Calculated properties

Q: What does RPBE on rescaled rev-vdW-DF2 geometries give for a layer of atomic O on the Si-terminated tetragonal WSi2(112) surface (9.7 O atoms/nm²) (remark: the same calculation in rev-vdW-DF2 missed its lab check on pure metals; the layer reconstructs the surface, and other reconstructions may be lower)?
A: The mean adsorption energy per O atom (O taken from gaseous H2O minus H2, negative if exothermic) is -0.93 eV.

Task: estimate the BEEF-vdW on rescaled rev-vdW-DF2 geometries result for a layer of atomic O on the Si-terminated C54-TiSi2(111) surface (axes a < b < c, 4.4 O atoms/nm²) (remark: the same calculation in rev-vdW-DF2 missed its lab check on pure metals; the clean surface is partly reconstructed).
Answer: mean adsorption energy per O atom (O taken from gaseous H2O minus H2, negative if exothermic) -1.16 eV

Q: What does RPBE on rescaled rev-vdW-DF2 geometries give for a layer of atomic O on the Al/Co-terminated CoAl(110) surface (10.3 at./nm² of O) (remark: the same calculation in rev-vdW-DF2 missed its lab check on pure metals; magnetic, but relaxed without spin)?
A: The mean adsorption energy per O atom (O taken from gaseous H2O minus H2, negative if exothermic) is -0.53 eV.

Task: estimate the rev-vdW-DF2 result for a layer of atomic O on the Ir(111) surface (10.3 at./nm² of O) (remark: this method missed its lab check on pure metals).
Answer: mean adsorption energy per O atom (O taken from gaseous H2O minus H2, negative if exothermic) 0.81 eV

Task: estimate the BEEF-vdW on rescaled rev-vdW-DF2 geometries result for a layer of atomic O on the Si-terminated CoSi2(111) surface (10.1 at./nm² of O) (remark: the same calculation in rev-vdW-DF2 missed its lab check on pure metals; the thin clean slab is slightly more stable with its upper planes slid; the layer reconstructs the surface, and other reconstructions may be lower; metastable, as a structure with a displaced host atom lies lower).
Answer: mean adsorption energy per O atom (O taken from gaseous H2O minus H2, negative if exothermic) -0.63 eV

Q: What does RPBE on rescaled rev-vdW-DF2 geometries give for a layer of atomic O on the Cu(111) surface (15.8 at./nm² of O) (remark: the same calculation in rev-vdW-DF2 missed its lab check on pure metals; magnetic, but relaxed without spin; metastable, as a structure with a displaced host atom lies over 1 eV lower)?
A: The mean adsorption energy per O atom (O taken from gaseous H2O minus H2, negative if exothermic) is 2.56 eV.